Simulation summary

Within collision-limit rate theory on r²SCAN-D4//ωB97X-D3(BJ), the vapor-phase conversion of Ta(CH3)3Cl2 and SiCl3 into Ta(CH3)3Cl and SiCl4 by an abstraction mechanism (remark: not checked against measurements; no saddle was found, and the real rate may be far lower; a second search found a slower path, over a saddle; strong spin-orbit coupling is left out) is found to have a decadic logarithm of an upper limit on the reaction rate constant in cm³ per molecule per second at 100 °C in the high-pressure limit of -9.6, a decadic logarithm of an upper limit on the reaction rate constant in cm³ per molecule per second at 200 °C in the high-pressure limit of -9.6, a decadic logarithm of an upper limit on the reaction rate constant in cm³ per molecule per second at 300 °C in the high-pressure limit of -9.6 and a decadic logarithm of an upper limit on the reaction rate constant in cm³ per molecule per second at 400 °C in the high-pressure limit of -9.5. TaHF4 + AlH3 → TaH2F3 + AlH2F (gas-phase ligand exchange) was studied in collision-limit rate theory on r²SCAN-D4//ωB97X-D3(BJ) (remark: not checked against measurements; no saddle was found, and the real rate may be far lower; the pair may be trapped as a complex), where its decadic logarithm of an upper limit on the reaction rate constant in cm³ per molecule per second at 100 °C in the high-pressure limit equals -9.6, its decadic logarithm of an upper limit on the reaction rate constant in cm³ per molecule per second at 200 °C in the high-pressure limit equals -9.5, its decadic logarithm of an upper limit on the reaction rate constant in cm³ per molecule per second at 300 °C in the high-pressure limit equals -9.5 and its decadic logarithm of an upper limit on the reaction rate constant in cm³ per molecule per second at 400 °C in the high-pressure limit equals -9.4. ScBr3 + CH3SH → Sc(CH3S)Br2 + HBr (gas-phase protonolysis) was studied in collision-limit rate theory on PW6B95-D3(BJ)//ωB97X-D3(BJ) (remark: the same calculation in ωB97M-V missed its lab check on rates; no saddle was found, and the real rate may be far lower), where its decadic logarithm of an upper limit on the reaction rate constant in cm³ per molecule per second at 100 °C in the high-pressure limit equals -20.1, its decadic logarithm of an upper limit on the reaction rate constant in cm³ per molecule per second at 200 °C in the high-pressure limit equals -17.9, its decadic logarithm of an upper limit on the reaction rate constant in cm³ per molecule per second at 300 °C in the high-pressure limit equals -16.5 and its decadic logarithm of an upper limit on the reaction rate constant in cm³ per molecule per second at 400 °C in the high-pressure limit equals -15.5. HfH2Cl2 + AlH3 → HfH3Cl + AlH2Cl (gas-phase ligand exchange) was studied in collision-limit rate theory on PW6B95-D3(BJ)//ωB97X-D3(BJ) (remark: not checked against measurements; no saddle was found, and the real rate may be far lower; the pair may be trapped as a complex), where its decadic logarithm of an upper limit on the reaction rate constant in cm³ per molecule per second at 100 °C in the high-pressure limit equals -17.0, its decadic logarithm of an upper limit on the reaction rate constant in cm³ per molecule per second at 200 °C in the high-pressure limit equals -15.2, its decadic logarithm of an upper limit on the reaction rate constant in cm³ per molecule per second at 300 °C in the high-pressure limit equals -14.0 and its decadic logarithm of an upper limit on the reaction rate constant in cm³ per molecule per second at 400 °C in the high-pressure limit equals -13.2. the protolytic cleavage of a ligand from RhCl3 by CH3CH(CH3)OH yielding Rh(CH3CH(CH3)O)Cl2 and HCl in the gas phase was studied in collision-limit rate theory on r²SCAN-D4//ωB97X-D3(BJ) (remark: the same calculation in ωB97M-V missed its lab check on rates; no saddle was found, and the real rate may be far lower; a ground state's spin is unsure), where its decadic logarithm of an upper limit on the reaction rate constant in cm³ per molecule per second at 100 °C in the high-pressure limit equals -10.0, its decadic logarithm of an upper limit on the reaction rate constant in cm³ per molecule per second at 200 °C in the high-pressure limit equals -10.2, its decadic logarithm of an upper limit on the reaction rate constant in cm³ per molecule per second at 300 °C in the high-pressure limit equals -10.3 and its decadic logarithm of an upper limit on the reaction rate constant in cm³ per molecule per second at 400 °C in the high-pressure limit equals -10.4. TiH2Cl2 + H2 → TiH3Cl + HCl (gas-phase protonolysis) was studied in collision-limit rate theory on PBE0-D3(BJ)//ωB97X-D3(BJ) (remark: the same calculation in ωB97M-V missed its lab check on rates; no saddle was found, and the real rate may be far lower), where its decadic logarithm of an upper limit on the reaction rate constant in cm³ per molecule per second at 100 °C in the high-pressure limit equals -35.9, its decadic logarithm of an upper limit on the reaction rate constant in cm³ per molecule per second at 200 °C in the high-pressure limit equals -30.0, its decadic logarithm of an upper limit on the reaction rate constant in cm³ per molecule per second at 300 °C in the high-pressure limit equals -26.2 and its decadic logarithm of an upper limit on the reaction rate constant in cm³ per molecule per second at 400 °C in the high-pressure limit equals -23.5. the gas-phase oxidative addition Rh(EtCp)(CO) + HBr → RhH(EtCp)Br(CO) was studied in collision theory for hard spheres 5 Å across (remark: not checked against measurements; no saddle was found, and the real rate may be far lower; may be far slower at low pressure), where its decadic logarithm of an upper limit on the reaction rate constant in cm³ per molecule per second at 100 °C in the high-pressure limit equals -9.5, its decadic logarithm of an upper limit on the reaction rate constant in cm³ per molecule per second at 200 °C in the high-pressure limit equals -9.5, its decadic logarithm of an upper limit on the reaction rate constant in cm³ per molecule per second at 300 °C in the high-pressure limit equals -9.4 and its decadic logarithm of an upper limit on the reaction rate constant in cm³ per molecule per second at 400 °C in the high-pressure limit equals -9.4. Within collision-limit rate theory on r²SCAN-D4//ωB97X-D3(BJ), TaH3Cl2 + H2 → TaH4Cl + HCl (gas-phase protonolysis) (remark: the same calculation in ωB97M-V missed its lab check on rates; no saddle was found, and the real rate may be far lower) is found to have a decadic logarithm of an upper limit on the reaction rate constant in cm³ per molecule per second at 100 °C in the high-pressure limit of -36.9, a decadic logarithm of an upper limit on the reaction rate constant in cm³ per molecule per second at 200 °C in the high-pressure limit of -30.7, a decadic logarithm of an upper limit on the reaction rate constant in cm³ per molecule per second at 300 °C in the high-pressure limit of -26.7 and a decadic logarithm of an upper limit on the reaction rate constant in cm³ per molecule per second at 400 °C in the high-pressure limit of -23.8. the gas-phase abstraction TaH3Cp2 + Br → TaH2Cp2 + HBr was studied in collision theory for hard spheres 5 Å across (remark: not checked against measurements; no saddle was found, and the real rate may be far lower; a second search found a slower path, over a saddle), where its decadic logarithm of an upper limit on the reaction rate constant in cm³ per molecule per second at 100 °C in the high-pressure limit equals -9.6, its decadic logarithm of an upper limit on the reaction rate constant in cm³ per molecule per second at 200 °C in the high-pressure limit equals -9.5, its decadic logarithm of an upper limit on the reaction rate constant in cm³ per molecule per second at 300 °C in the high-pressure limit equals -9.5 and its decadic logarithm of an upper limit on the reaction rate constant in cm³ per molecule per second at 400 °C in the high-pressure limit equals -9.4. Within collision theory for hard spheres 5 Å across, the gas-phase reaction Nb(N(CH3)2)5 + OH → Nb(CH3NCH2)(N(CH3)2)4 + H2O (remark: not checked against measurements; no saddle was found, and the real rate may be far lower) is found to have a decadic logarithm of an upper limit on the reaction rate constant in cm³ per molecule per second at 100 °C in the high-pressure limit of -9.3, a decadic logarithm of an upper limit on the reaction rate constant in cm³ per molecule per second at 200 °C in the high-pressure limit of -9.2, a decadic logarithm of an upper limit on the reaction rate constant in cm³ per molecule per second at 300 °C in the high-pressure limit of -9.2 and a decadic logarithm of an upper limit on the reaction rate constant in cm³ per molecule per second at 400 °C in the high-pressure limit of -9.1. Within collision-limit rate theory on r²SCAN-D4//ωB97X-D3(BJ), the protolytic cleavage of a ligand from HfF4 by HN(CH3)2 yielding Hf(N(CH3)2)F3 and HF in the gas phase (remark: the same calculation in ωB97M-V missed its lab check on rates; no saddle was found, and the real rate may be far lower; the pair may be trapped as a complex; a second search found a slower path, over a saddle) is found to have a decadic logarithm of an upper limit on the reaction rate constant in cm³ per molecule per second at 100 °C in the high-pressure limit of -24.3, a decadic logarithm of an upper limit on the reaction rate constant in cm³ per molecule per second at 200 °C in the high-pressure limit of -21.2, a decadic logarithm of an upper limit on the reaction rate constant in cm³ per molecule per second at 300 °C in the high-pressure limit of -19.1 and a decadic logarithm of an upper limit on the reaction rate constant in cm³ per molecule per second at 400 °C in the high-pressure limit of -17.7. Within collision-limit rate theory on PBE0-D3(BJ)//ωB97X-D3(BJ), InCl2F + HF → InClF2 + HCl (gas-phase protonolysis) (remark: the same calculation in ωB97M-V missed its lab check on rates; no saddle was found, and the real rate may be far lower) is found to have a decadic logarithm of an upper limit on the reaction rate constant in cm³ per molecule per second at 100 °C in the high-pressure limit of -17.7, a decadic logarithm of an upper limit on the reaction rate constant in cm³ per molecule per second at 200 °C in the high-pressure limit of -15.9, a decadic logarithm of an upper limit on the reaction rate constant in cm³ per molecule per second at 300 °C in the high-pressure limit of -14.6 and a decadic logarithm of an upper limit on the reaction rate constant in cm³ per molecule per second at 400 °C in the high-pressure limit of -13.8. Within collision-limit rate theory on PW6B95-D3(BJ)//ωB97X-D3(BJ), GaH2(C2H5) + AlH3 → GaH3 + AlH2(C2H5) (gas-phase ligand exchange) (remark: not checked against measurements; no saddle was found, and the real rate may be far lower; the pair may be trapped as a complex) is found to have a decadic logarithm of an upper limit on the reaction rate constant in cm³ per molecule per second at 100 °C in the high-pressure limit of -9.4, a decadic logarithm of an upper limit on the reaction rate constant in cm³ per molecule per second at 200 °C in the high-pressure limit of -9.3, a decadic logarithm of an upper limit on the reaction rate constant in cm³ per molecule per second at 300 °C in the high-pressure limit of -9.3 and a decadic logarithm of an upper limit on the reaction rate constant in cm³ per molecule per second at 400 °C in the high-pressure limit of -9.3. HfH2I2 + H2 → HfH3I + HI (gas-phase protonolysis) was studied in collision-limit rate theory on r²SCAN-D4//ωB97X-D3(BJ) (remark: the same calculation in ωB97M-V missed its lab check on rates; no saddle was found, and the real rate may be far lower), where its decadic logarithm of an upper limit on the reaction rate constant in cm³ per molecule per second at 100 °C in the high-pressure limit equals -36.0, its decadic logarithm of an upper limit on the reaction rate constant in cm³ per molecule per second at 200 °C in the high-pressure limit equals -30.1, its decadic logarithm of an upper limit on the reaction rate constant in cm³ per molecule per second at 300 °C in the high-pressure limit equals -26.2 and its decadic logarithm of an upper limit on the reaction rate constant in cm³ per molecule per second at 400 °C in the high-pressure limit equals -23.5. Within collision theory for hard spheres 5 Å across, the gas-phase ligand exchange Ti(CH3CH(CH3)O)4 + BH3 → TiH(CH3CH(CH3)O)3 + BH2OCH(CH3)2 (remark: not checked against measurements; no saddle was found, and the real rate may be far lower) is found to have a decadic logarithm of an upper limit on the reaction rate constant in cm³ per molecule per second at 100 °C in the high-pressure limit of -9.2, a decadic logarithm of an upper limit on the reaction rate constant in cm³ per molecule per second at 200 °C in the high-pressure limit of -9.2, a decadic logarithm of an upper limit on the reaction rate constant in cm³ per molecule per second at 300 °C in the high-pressure limit of -9.1 and a decadic logarithm of an upper limit on the reaction rate constant in cm³ per molecule per second at 400 °C in the high-pressure limit of -9.1. Within collision theory for hard spheres 5 Å across, the gas-phase ligand exchange V(N(CH3)2)4 + AlCl3 → V(N(CH3)2)3Cl + Al(N(CH3)2)Cl2 (remark: not checked against measurements; no saddle was found, and the real rate may be far lower; the pair may be trapped as a complex) is found to have a decadic logarithm of an upper limit on the reaction rate constant in cm³ per molecule per second at 100 °C in the high-pressure limit of -9.6, a decadic logarithm of an upper limit on the reaction rate constant in cm³ per molecule per second at 200 °C in the high-pressure limit of -9.6, a decadic logarithm of an upper limit on the reaction rate constant in cm³ per molecule per second at 300 °C in the high-pressure limit of -9.5 and a decadic logarithm of an upper limit on the reaction rate constant in cm³ per molecule per second at 400 °C in the high-pressure limit of -9.5.